* (21-30)-oriented BaSn₃O₄ surface [P-62c, hexagonal], Sn termination above Sn, SnO₂ (out of Sn₂O₂) and 2 O, from the bulk band edges: DFT-r2SCAN ionization potential (IP) 5.09 eV
* Sr2NiWO6 [I4/m], (001) surface, ending in Sr2O2 over NiWO4, from the bulk band edges: DFT-HSE06 ionization potential (IP) 5.01 eV
* (110)-oriented NaAlP₂S₆ surface [Fdd2, orthorhombic], 2 S (out of 6 S) termination above 4 S (out of 6 S) and P, from the bulk band edges: DFT-r2SCAN ionization potential (IP) 6.85 eV
* Ni5O8 [C2/m], (110) surface, ending in O over O, from the bulk band edges: r2SCAN+U ionization potential (IP) 6.13 eV
* (101)-oriented Ga₂GeS surface [I-42d, tetragonal], half a plane of Ga termination above S, Ga and Ge, from the bulk band edges: DFT-HSE06 ionization potential (IP) 5.17 eV
* Ca3MgTe4 [P4/mmm], (111) surface, ending in CaTe over CaTe and MgTe, from the bulk band edges: r2SCAN+rVV10 ionization potential (IP) 4.69 eV
* (001)-oriented CoSb₂O₆ surface [P4₂/mnm, tetragonal], CoO₂ termination above SbO₂, from the bulk band edges: DFT-HSE06 ionization potential (IP) 6.82 eV
* (100)-oriented Mg₇NiO₈ surface [P4/mmm, tetragonal], Mg₄O₄ termination above Mg₃NiO₄, from the bulk band edges: DFT-HSE06 ionization potential (IP) 5.67 eV
* BaCaSn2O6 [Pmn21], (100) surface, ending in BaCaO2 over O, from the bulk band edges: DFT-r2SCAN ionization potential (IP) 4.38 eV
* (010)-oriented SrAl₂Te₂Se₂ surface [Cccm, orthorhombic], half a plane of Sr termination above Te, from the bulk band edges: DFT-HSE06 ionization potential (IP) 4.69 eV
* (132)-oriented Cd₂ZnS₃ surface [Imm2, orthorhombic], S termination above Cd₂ZnS, from the bulk band edges: DFT-HSE06 ionization potential (IP) 6.57 eV
* (001)-oriented Al₂V₄O₉ surface [C2/c, monoclinic], V termination above 3 O, from the bulk band edges: DFT-HSE06 ionization potential (IP) 4.65 eV
* (110)-oriented Mg₆MnS₈ surface [Fm-3m, cubic], half a plane of S termination above half a plane of Mg, half a plane of S and Mg₂MnS₄, from the bulk band edges: DFT-r2SCAN ionization potential (IP) 5.86 eV
* Ba8Al10O5(BO3)12 [P-1], (001) surface, ending in 2 Ba over O6B, from the bulk band edges: DFT-r2SCAN ionization potential (IP) 4.73 eV
* (100)-oriented CaCuO₂ surface [P4/mmm, tetragonal], CaO termination above CuO, from the bulk band edges: DFT-HSE06 ionization potential (IP) 4.57 eV
* (311)-oriented Pb₇SnTe₈ surface [Fm-3m, cubic], half a plane of Pb termination above 4 Te, from the bulk band edges: r2SCAN+rVV10 ionization potential (IP) 4.24 eV
* (11-20)-oriented Mg₂Sn₃O₈ surface [P6₃mc, hexagonal], O termination above half a plane of Sn₂O₂ and Mg₂SnO₄, from the bulk band edges: DFT-HSE06 ionization potential (IP) 7.77 eV
* SiC [P63mc], (10-12) surface, ending in C (out of Si2C) over Si, C (out of SiC), Si, C (out of SiC2), C (out of SiC), half a plane of Si, Si, SiC, Si, 2 C, C (out of SiC), Si2C, Si, Si, C, 2 C, SiC, 2 Si, Si and C, from the bulk band edges: DFT-HSE06 ionization potential (IP) 6.50 eV; vs experimental value: SiC (phase not stated): ionisation energy 6.5 eV (approximate value)
* (0001)-oriented Mg₂ScCr₃S₈ surface [R-3m, rhombohedral], half a plane of Sc termination above Mg, from the bulk band edges: DFT-HSE06 ionization potential (IP) 5.85 eV
* (101)-oriented ordered AgIn₀.₅Al₀.₅Te₂ surface [I-4, tetragonal], Te termination above Al, Te and In, from the bulk band edges: DFT-HSE06 ionization potential (IP) 5.66 eV
* half-Heusler HfPdSn [F-43m], (100) surface, ending in half a plane of Pd over HfSn, from the bulk band edges: DFT-r2SCAN ionization potential (IP) 4.29 eV
* (0001)-oriented BaMg₅Bi₄ surface [P-3m1, trigonal], half a plane of Mg termination above Bi, from the bulk band edges: r2SCAN+rVV10 ionization potential (IP) 4.10 eV
* (01-15)-oriented α-Sr₃(PO₄)₂ surface, O termination above 2 O, from the bulk band edges: DFT-r2SCAN ionization potential (IP) 7.05 eV
* (110)-oriented ordered Ga₁.₇₅Al₀.₂₅O₃ surface [P-1, triclinic], Ga₃AlO₈ termination above 4 Ga, from the bulk band edges: DFT-HSE06 ionization potential (IP) 7.96 eV